Formula, Space group, Theory, Average nearest-neighbor distance at the 12-coordinate Li site [Å]
Au2LiPt, #10, DFT-PBEsol, 2.804